First-principles data

With HSE06, we obtain for bromine adatom on a free-standing trigonal-prismatic (2H) WSe<sub>2</sub> monolayer (remark: not checked against measurements) a binding energy of the free neutral atom to the sheet (positive if bound) of 0.51 eV.